Calculated properties

Ga4BNP4 in R3m; DFT-PBEsol; wavenumber of the lowest-lying optical phonon at the Brillouin zone centre (negative if imaginary): 60.75 cm^-1
Pt2Au3 in R-3m, -2% biaxial strain in the (0001) plane; DFT-r2SCAN; strain component in the direction normal to (0001): 2.385 %
HfTa2C2 in Immm; SCAN+rVV10; calculated bandgap energy: 0.00 eV
Rb2CaCd2O4 in C2/m; DFT-HSE06; CBM effective mass: 0.43 m₀
Y2In2GaN5 in R-3m, -1.5% biaxial strain in the (10-10) plane; DFT-PBEsol; energy difference ΔE with respect to the unstrained lattice: 5.417 meV atom⁻¹; mean in-plane stress σ_∥ (positive = tensile): -4.797 GPa
MgZnSn2As4 in I-4, +2% biaxial strain in the (100) plane; r²SCAN+D3(BJ)-ATM; calculated smallest direct gap: 0.481 eV
In3AlAs4 in P3m1; DFT-PBEsol; wavenumber of the lowest-lying optical phonon at the Brillouin zone centre (negative if imaginary): 35.34 cm^-1
SnSi4Ge2C in Cm, -3% biaxial strain in the (001) plane; DFT-r2SCAN; maximum distance from Sn to its first-shell neighbors: 2.620 Å; strain component in the direction normal to (001): 2.599 %
Li2LaAlO4 in I-42m; DFT (LDA); calculated bandgap energy: 4.81 eV
La2N in P4/mmm; DFT-r2SCAN; volume per atom: 24.2 A^3/atom
YPtP in P-6m2; RPA@r²SCAN; enthalpy of formation: -1.44 eV atom⁻¹
TiCu2 in P6/mmm; MACE-MPA-0 (machine-learned potential); VRH shear modulus G: 50.00 GPa; Hill-averaged Young's modulus: 134.8 GPa; elastic stiffness c11: 254.9 GPa; elastic stiffness c12: 111.5 GPa; elastic stiffness c13: 93.08 GPa; elastic stiffness c33: 225.3 GPa